AlMoO4 (space group C2/m) by r2SCAN+U → maximum local magnetic moment 0.46 Bohr magnetons, volume magnetization μ_0M 0.00 T, lowest energy among non-FM spin configurations, referenced to FM -5 meV per magnetic atom
LiCoAsO4 (space group Pnma) by r2SCAN+U → formation energy from the elements -1.7 eV/atom
LaThAl2 (space group Amm2) by DFT-r2SCAN → volume per atom 28 A^3/atom
beta-NaFeO2-type LiGaS2 by DFT-r2SCAN → ρ_calc 2.91 g/cm³, decomposition energy ΔE_d (compound minus competing phases) -103 meV per atom, cohesion energy 3.77 eV/atom; vs lab value: density = 2.94 g/cm³ (calculated X-ray density)
Co2VO4 (space group I4_1/amd) by r2SCAN+U → ρ_calc 5.27 g/cm³
Ni3Fe3O8 (space group Imm2), transition: Curie by r2SCAN+U fit to orders, Monte Carlo → T_C (energy-mapping method) 700 K
La2NCl3 (space group Ibam) by DFT-r2SCAN → ρ_calc 4.46 g/cm³, cohesion energy 5.31 eV/atom
rhombohedral Cr2S3 (space group R-3) by DFT-r2SCAN → net spin moment 0.0 μB per atom